First-principles data

At the r2SCAN level, N_O-H complex near the a-HfO₂/a-In₂O₃ interface (0.6 Å into the a-In₂O₃ from interface 1) (remark: one site in one model; one charge is only metastable; the glass itself may hold the carrier; the passivant doesn't stay bonded at the defect; includes a wider rearrangement of the stack; the same calculation in HSE06 missed its lab check) shows a (+3/+2) charge transition level above the VBM of amorphous In₂O₃ of 1.14 eV.